tetragonal Ti4FePd3 intermetallic (P4/mmm), (110)-oriented surface, 6.0 Å film
functional: LDA
remark: doubtful: it includes the strain energy of another functional's geometry
γ_surf: 2.3 J/m2

CuAl4 (R-3m), (10-11) surface, 9.7 Å film
functional: PBEsol
γ_surf: 1.1 J/m2

Ti3Nb3GeSi2 (P-62m)
functional: HSE06
ΔEf: -0.7 eV per atom

tetragonal TiAg2Al9 intermetallic (P4/mmm), Ga_Al (site 4 of 4), 11.1% Ga
functional: OFR2
electronic DOS in a window of about ±0.4 eV centered on the Fermi energy: 0.411 states/eV per atom

MgAg4Al2 (R-3m)
functional: PBEsol+SOC
electronic DOS in a window of about ±0.2 eV centered on the Fermi energy: 0.280 states/eV per atom

wolframite-type ScTaO4 (P2/c), Ge substituting for Sc, 1 in 4
functional: r2SCAN
theoretical largest spacing between adjacent energy levels near the Fermi level: 3.285 eV
theoretical highest occupied to lowest unoccupied eigenvalue gap: 0.000 eV

orthorhombic AgInBi intermetallic (Immm), (001)-oriented surface, 11.7 Å film
functional: r2SCAN+SOC
remark: doubtful: it includes the strain energy of another functional's geometry
γ_surf: 0.5 J/m2

Sc2AuAg3 (P4mm), Ga substituting for Au, 1 in 4
functional: r2SCAN
electronic DOS in a window of about ±0.4 eV centered on the Fermi energy: 0.310 states/eV per atom

orthorhombic MgB2C2(001) (Pnnm), 5.5 Å film
functional: HSE06
theoretical min. direct gap: 1.955 eV

orthorhombic MoNi5 intermetallic (Cmmm), (100)-oriented surface, 5.3 Å film
functional: SCAN+rVV10
remark: doubtful: it includes the strain energy of another functional's geometry
γ_surf: 3.0 J/m2

orthorhombic Sb2OS2(100) (Cmc2_1), 5.8 Å film
functional: WC
γ_surf: 0.6 J/m2

kesterite Cu2ZnSnS4, C_S, 1 in 16
functional: r2SCAN
ΔE_sub: 4.3 eV

tetragonal Ti3Ir4In intermetallic (P4/mmm), Pb_In, 1 in 4
functional: HSE06
electronic DOS in a window of about ±0.4 eV centered on the Fermi energy: 0.384 states/eV per atom

monoclinic titanium cobalt selenide (TiCo2Se3) (P2_1/m), two-dimensional crystal, 1 layer
functional: rVV10
ΔEf: -0.4 eV per atom

cubic UNi4Al intermetallic (F-43m)
functional: HSE06
electronic DOS in a window of about ±0.4 eV centered on the Fermi energy: 0.707 states/eV per atom

tetragonal iridium nickel silicide (IrNiSi) (P4/nmm), (001)-oriented surface, 11.9 Å film
functional: r2SCAN+rVV10
electronic DOS in a window of about ±0.2 eV centered on the Fermi energy: 0.820 states/eV per atom

monoclinic Al7As5Sb2 (Cm), neutral Cu_i, 28-atom cell, from the pure elements
functional: PBEsol
remark: doubtful: it relaxed to a cell whose proportions differ from the given one's by over 8%
energy of formation: 1.3 eV

monoclinic strontium gold germanide (Sr2Au2Ge3) (P2_1/m)
functional: r2SCAN+SOC
electronic DOS in a window of about ±0.4 eV centered on the Fermi energy: 0.311 states/eV per atom

cubic cesium sodium titanium bromide (Cs2NaTiBr6) (Fm-3m)
functional: HSE06
magnetic moment per atom: 0.1 μB/atom

hexagonal perovskite CsVCl3(11-20), 14.4 Å film
functional: HSEsol
remark: not the ground state; doubtful: it includes the strain energy of another functional's geometry
γ_surf: 0.2 J/m2

nickel bismuth fluoride (NiBi2F8), two-dimensional crystal
functional: r2SCAN
EA: 5.0 eV

rhombohedral magnesium titanium carbide (MgTi2C) (R3m), (11-20)-oriented surface, 6.1 Å film
functional: r2SCAN
γ_surf: 2.1 J/m2

calcium tin telluride (CaSn2Te3), (001)-oriented film, about 13 Å thick ({110} on the underlying cubic axes), with S for the outermost Te
functional: HLE16
ionization energy: 5.9 eV

tetragonal manganese silver sulfide (MnAg3S4) (I-42m), (100)-oriented surface, 8.4 Å film
functional: PBEsol+DMFT
maximum long-time d-shell magnetic moment in the paramagnetic phase: 3.409 μ_B
largest instantaneous d-shell moment m_inst: 3.621 μ_B

NbSe2 (P-6m2), Ir substituting for Nb (site 1 of 3), 1 in 12
functional: LDA
electronic DOS in a window of about ±0.4 eV centered on the Fermi energy: 0.688 states/eV per atom

RuIr3 (Pm-3m), (111) surface, 6.6 Å film
functional: PET-MAD-S 1.6 (machine-learned potential)
γ_surf: 2.6 J/m2

ZrSiC2 (P3m1), neutral Zr vacancy (site 1 of 4), 48-atom cell
functional: PBEsol
average displacement of first-nearest-neighbor atoms away from the defect site: -0.197 Å
greatest distance moved by any host atom: 0.307 Å

K2SnSeTe (P21/m)
functional: PET-OMat-S (machine-learned potential)
bulk elastic modulus: 12 GPa

cubic K2LaO6I (Fm-3m), neutral V_I, 40-atom cell, from the pure elements
functional: PBEsol
energy of formation: 12.4 eV

Nb3W4Mo (P4mm), (110) surface, 9.0 Å film
functional: MACE-MPA-0 (machine-learned potential)
γ_surf: 2.7 J/m2

tetragonal titanium silicide (Ti3Si2) (P4/mbm)
functional: r2SCAN
lattice parameter a: 6.673 Å
cell parameter along the c axis: 3.397 Å

tetragonal LaRu2GeP (I4mm), neutral Ge_Ru, 25-atom cell, from the pure elements
functional: rev-vdW-DF2
remark: doubtful: it includes the strain energy of another functional's geometry
energy of formation: 2.6 eV